{"compound": "CrSbS3", "space_group": "Pnma", "method": "PBEsol+DMFT", "largest lasting moment of a d shell in the paramagnet [μB]": 3.109, "largest instantaneous moment of a d shell [μB]": 3.319}
{"compound": "Ta2WAu", "space_group": "Ama2, #40", "method": "PET-OMAD-S (machine-learned potential)", "volume [Å³ per atom]": 17}
{"compound": "BaRu2O6", "space_group": "P-31m, #162", "method": "PBEsol", "volume [Å³ per atom]": 15}
{"compound": "La2Cu4AlSn3", "space_group": "C222, #21", "system": "Zn_{Sn} (4-fold site), 1 of 9 replaced", "method": "optB88-vdW", "density of states within about 0.4 eV of the Fermi level [states/eV per atom]": 0.428}
{"compound": "CsAgAu2Se2", "space_group": "C2/m", "system": "neutral Ag vacancy, 36-atom cell", "method": "r²SCAN+D3(BJ)", "remark": "doubtful: the moment doesn't fit the electron count, so bands are partly filled on this k-mesh", "calculated widest gap near the Fermi level [eV]": 1.848, "calculated gap between filled and empty levels [eV]": 0.000}
{"compound": "La3GeS2", "space_group": "P-3m1", "method": "r²SCAN-L", "remark": "doubtful: it includes the strain energy of another functional's geometry", "formation energy [eV per atom]": -1.9}
{"compound": "V10Mo", "space_group": "C2/m", "system": "(100) surface, 5.3 Å film", "method": "LDA", "work function [eV]": 3.9}
{"compound": "MnNiS4", "space_group": "C2/m, #12", "system": "freestanding sheet, 2L", "method": "HSE06", "ionization potential [eV]": 6.0}
{"compound": "MoIr2Al", "space_group": "P4/mmm, #123", "system": "(1 1 0) surface plane, 8.0 Å thick layer", "method": "HSE06", "calculated band gap [eV]": 0.0}
{"compound": "AgSn", "space_group": "I4/m, #87", "system": "(1 1 0) surface plane, 22.5 Å thick layer", "method": "HSE06", "remark": "doubtful: it includes the strain energy of another functional's geometry", "surface energy [J/m²]": 0.4}
{"compound": "MgCd3STe3", "space_group": "P3m1, #156", "method": "r2SCAN", "lattice constant a [Å]": 4.487, "lattice constant c [Å]": 14.71}
{"compound": "Y3Sc3AsS5", "space_group": "Cm", "method": "mBEEF", "remark": "doubtful: it includes the strain energy of another functional's geometry", "formation energy [eV per atom]": -2.0}
{"compound": "Ga5PAs2Sb2", "space_group": "I-4m2, #119", "system": "(1 0 0) surface plane, 6.2 Å thick layer", "method": "r2SCAN", "remark": "doubtful: the gap is so narrow that the bands may be crossed or inverted", "calculated band gap [eV]": 0.1}
{"compound": "Cu6NbWTe8", "space_group": "P-4m2, #115", "system": "Te_{Cu}^{0} (site 2 of 3), calculated in a cell of 32 atoms", "method": "r2SCAN", "mean outward shift of the defect site's first shell of neighbours [Å]": 0.542, "largest shift of a host atom [Å]": 0.544}
{"compound": "Sc2Pd4ZnIn", "space_group": "R-3m, #166", "system": "Ta_{Sc}, 1 of 8 replaced", "method": "PBEsol", "density of states within about 0.4 eV of the Fermi level [states/eV per atom]": 0.549}
{"compound": "YAu3Ga2", "space_group": "P-1, #2", "system": "V_{Ga}^{0} (next to 5 Au), calculated in a cell of 24 atoms", "method": "SOGGA", "density of states within about 0.4 eV of the Fermi level [states/eV per atom]": 0.401}